Hf2Zr2Si4Se3S (I4mm) by GGA-PBE => bulk elastic modulus 78 GPa
In<sub>3</sub>PSb<sub>2</sub> (Pmm2) by SevenNet-l3i5 (machine-learned potential) => bulk elastic modulus 43 GPa
SnCdMgGeO<sub>6</sub> (R3) by MACE-MPA-0 (machine-learned potential) => bulk elastic modulus 169 GPa
In2Ga3PAs4 (R3m) by PET-OMAD-S (machine-learned potential) => bulk elastic modulus 61 GPa
Sb2SSeTe (R3m) by PBE+D3(BJ) => bulk elastic modulus 39 GPa
NiCo<sub>2</sub>Fe<sub>2</sub> (Imm2) by EAM (force field) => bulk elastic modulus 150 GPa
MoTiS<sub>4</sub> (P-6m2) by GFN1-xTB (tight binding) (remark: doubtful: it relaxed to a cell whose proportions differ from the given one's by over 8%) => bulk elastic modulus 55 GPa
Ta<sub>3</sub>Ge<sub>5</sub>Si (C2) by PET-OMat-S (machine-learned potential) => bulk elastic modulus 155 GPa
SnSi<sub>7</sub>C<sub>8</sub> (Cm) by GFN1-xTB (tight binding) => bulk elastic modulus 198 GPa
SnSi<sub>5</sub> (C2/m) by GFN1-xTB (tight binding) => bulk elastic modulus 81 GPa
Li2TaNbO6 (R-3) by MACE-MPA-0 (machine-learned potential) => bulk elastic modulus 141 GPa
CdZn<sub>3</sub>O<sub>4</sub> (Pm-3m) by GGA-PBE => bulk elastic modulus 151 GPa
SnSi<sub>5</sub>C<sub>3</sub>Ge<sub>3</sub> (Pm) by PET-OMAD-S (machine-learned potential) => bulk elastic modulus 113 GPa
GaInSe<sub>2</sub> (P-3m1) by PET-OMat-S+D3(BJ) (machine-learned potential) => bulk elastic modulus 30 GPa
Al<sub>6</sub>CuPt<sub>2</sub> (I4/mmm) by SevenNet-0 (machine-learned potential) => bulk elastic modulus 111 GPa
Cs4Br3Cl (Im-3m) by GGA-PBEsol => bulk elastic modulus 16 GPa